First-principles data

r2SCAN meta-GGA predicts that tetragonal BaCrS₂ (P4/nmm) has an interband ε2 (3 eV) of 2.7 and an interband ε2 (5 eV) of 5.7.